{"formula": "CsCl-type FeRh", "xc": "GGA-PBEsol", "unit-cell parameter a [Å]": 2.964, "theoretical density [g/cm³]": 10.13, "mean NN distance [Å]": 2.567, "average distance from Rh to its 8 nearest neighbors [Å]": 2.567, "experiment": "a = 2.986 Å (B2, 295 K, X-ray diffraction)"}